DFT results

Q: What does ωB97M-V/SMD//B3LYP-D4 give for the aqueous cleavage of the In-O bond of In(OH)2(H2O)-OGa(OH)2(H2O) (a cluster model of an oxide of In, Ga, Zn or Sn, such as IGZO or ITO) by oxalic acid (3 additional explicit H₂O, etchant at 1 mol L⁻¹, path starting with binding of the new group at the metal center) (remark: this method missed its lab check; includes the metal's uptake of water; the metal may hold too few waters; forms with a further bridge, which can be much lower, were left out)?
A: The Gibbs energy of the reactant complex relative to the separated reactants (25 °C) is -8.7 kJ/mol, the Gibbs energy of the first transition state relative to the separated reactants (In-O forms, 25 °C) is 12.5 kJ/mol, the Gibbs energy of the first intermediate relative to the separated reactants (with the bond whole and a new group other than water on the metal, 25 °C) is -48.1 kJ/mol, the Gibbs energy of the second intermediate relative to the separated reactants (with the bond whole and a new group other than water on the metal, 25 °C) is -110.2 kJ/mol, the Gibbs energy of the third transition state relative to the separated reactants (In-O breaks, 25 °C) is -38.4 kJ/mol and the Gibbs energy of the product complex relative to the separated reactants (25 °C) is -72.9 kJ/mol.

Q: What does ωB97M-V/C-PCM//B3LYP-D4 give for the aqueous SiF$_{3}$-CH(SiH$_{3}$)$_{2}$ + H$_{3}$O⁺ acid hydrolysis reaction (Si–C cleavage, cluster model of SiC or SiCO) (3 additional explicit H₂O, etchant at 1 mol L⁻¹, associative reaction path) (remark: this method missed its lab check; probably too high, as the hydronium must stay beside the bond)?
A: The Gibbs energy of the reactant complex relative to the separated reactants (25 °C) is 46.1 kJ/mol, the Gibbs energy of the first transition state relative to the separated reactants (Si-O forms and 2 H transfers, 25 °C) is 110.4 kJ/mol, the Gibbs energy of the intermediate relative to the separated reactants (adduct, 25 °C) is 101.9 kJ/mol, the Gibbs energy of the second transition state relative to the separated reactants (Si-O forms, Si-C breaks and H transfer, 25 °C) is 197.4 kJ/mol and the Gibbs energy of the product complex relative to the separated reactants (25 °C) is -4.9 kJ/mol.

Task: estimate the PBE0-D3(BJ)/SMD//B3LYP-D4 result for the aqueous cleavage of the Si-Si bond of Si(SiH3)3-SiH3 (a cluster model of silicon) by F⁻ (3 further explicit waters, etchant at 1 mol/L, direct path with no adduct) (remark: this method missed its lab check).
Answer: Gibbs energy of the reactant complex relative to the separated reactants (25 °C) 41.2 kJ/mol, Gibbs energy of the first transition state relative to the separated reactants (Si-F forms and Si-Si breaks, 25 °C) 137.7 kJ/mol, Gibbs energy of the intermediate relative to the separated reactants (with the bond broken and a new group on the center, 25 °C) 129.8 kJ/mol, Gibbs energy of the second transition state relative to the separated reactants (Si-O forms and H transfer, 25 °C) 136.8 kJ/mol and Gibbs energy of the product complex relative to the separated reactants (25 °C) 37.4 kJ/mol

Q: What does PBE0-D3(BJ)/SMD//B3LYP-D4 give for the Si–Ge bond-breaking reaction of the SiGe model cluster Si(GeH$_{3}$)(OH)$_{2}$-GeH$_{3}$ with HF and HCl in water (3 additional explicit water molecules, 1 M preassociated etchant, associative pathway) (remark: this method missed its lab check)?
A: The Gibbs energy of the reactant complex relative to the separated reactants (25 °C) is 13.0 kJ/mol, the Gibbs energy of the first transition state relative to the separated reactants (Si-F forms and H transfer, 25 °C) is 70.2 kJ/mol, the Gibbs energy of the first intermediate relative to the separated reactants (adduct, 25 °C) is 59.0 kJ/mol, the Gibbs energy of the second transition state relative to the separated reactants (Si-Ge breaks, 25 °C) is 75.0 kJ/mol, the Gibbs energy of the second intermediate relative to the separated reactants (with the bond broken and a new group on the center, 25 °C) is 60.4 kJ/mol and the Gibbs energy of the product complex relative to the separated reactants (25 °C) is -79.6 kJ/mol.

Q: What does ωB97M-V/C-PCM//B3LYP-D4 give for the wet-chemical oxidation of the Si-H bond in a Si(SiH$_{3}$)$_{3}$-H cluster representing silicon by aqueous ClO⁻ (3 more waters included explicitly, 1 mol dm⁻³ etchant, oxidation proceeds stepwise) (remark: this method missed its lab check)?
A: The Gibbs energy of the reactant complex relative to the separated reactants (25 °C) is 34.1 kJ/mol, the Gibbs energy of the first transition state relative to the separated reactants (Si-O forms, 25 °C) is 58.1 kJ/mol, the Gibbs energy of the intermediate relative to the separated reactants (adduct, 25 °C) is 50.4 kJ/mol, the Gibbs energy of the second transition state relative to the separated reactants (H-O forms, Si-H breaks and O-Cl breaks, 25 °C) is 96.7 kJ/mol and the Gibbs energy of the product complex relative to the separated reactants (25 °C) is -361.4 kJ/mol.

Q: What does PBE0-D3(BJ)/SMD//B3LYP-D4 give for Si–C bond cleavage by aqueous OH⁻ in the low-k organosilicate cluster model Si(OSiH$_{3}$)$_{3}$-CH$_{3}$ (3 additional explicit H₂O, etchant at 1 mol L⁻¹, associative reaction path) (remark: this method missed its lab check)?
A: The Gibbs energy of the reactant complex relative to the separated reactants (25 °C) is 38.2 kJ/mol, the Gibbs energy of the first transition state relative to the separated reactants (Si-O forms, 25 °C) is 68.0 kJ/mol, the Gibbs energy of the intermediate relative to the separated reactants (adduct, 25 °C) is 31.0 kJ/mol, the Gibbs energy of the second transition state relative to the separated reactants (Si-C breaks and H transfer, 25 °C) is 141.9 kJ/mol and the Gibbs energy of the product complex relative to the separated reactants (25 °C) is -95.5 kJ/mol.

Task: estimate the ωB97M-V/C-PCM//B3LYP-D4 result for Ge-N bond breaking at the oxidized surface of germanium nitride (modeled by the cluster Ge(OH)$_{3}$-NHGe(OH)$_{3}$) by an aqueous F⁻ etchant (3 additional explicit H₂O, etchant at 1 mol L⁻¹, associative reaction path) (remark: this method missed its lab check).
Answer: Gibbs energy of the reactant complex relative to the separated reactants (25 °C) 2.7 kJ/mol, Gibbs energy of the first transition state relative to the separated reactants (Ge-F forms, 25 °C) 10.8 kJ/mol, Gibbs energy of the first intermediate relative to the separated reactants (adduct, 25 °C) -12.1 kJ/mol, Gibbs energy of the second transition state relative to the separated reactants (H transfer, 25 °C) 36.5 kJ/mol, Gibbs energy of the second intermediate relative to the separated reactants (adduct, 25 °C) 9.0 kJ/mol and Gibbs energy of the third intermediate relative to the separated reactants (adduct, 25 °C) 20.8 kJ/mol

Q: What does PBE0-D3(BJ)/SMD//B3LYP-D4 give for the aqueous oxidation of the Si-Si bond of Si(SiH3)F2-SiH3 (a cluster model of silicon) by peracetic acid with HF (3 further explicit waters, etchant at 1 mol/L, its parts already together, multistep oxidation) (remark: this method missed its lab check)?
A: The Gibbs energy of the reactant complex relative to the separated reactants (25 °C) is 21.2 kJ/mol, the Gibbs energy of the first transition state relative to the separated reactants (Si-O forms and H transfer, 25 °C) is 35.5 kJ/mol, the Gibbs energy of the intermediate relative to the separated reactants (adduct, 25 °C) is 34.1 kJ/mol, the Gibbs energy of the second transition state relative to the separated reactants (Si-O forms, Si-Si breaks, O-O breaks and H transfer, 25 °C) is 49.6 kJ/mol and the Gibbs energy of the product complex relative to the separated reactants (25 °C) is -513.7 kJ/mol.